crystal & functional & remark & segregation energy referenced to the solute's lowest-energy site in bulk Cu (negative values favor segregation) [eV] \\
\hline
Mn diffusion along the Σ9 (221)[1-10] symmetric tilt grain boundary in fcc Cu & RPBE & the same calculation in r2SCAN missed its lab check & -0.04 \\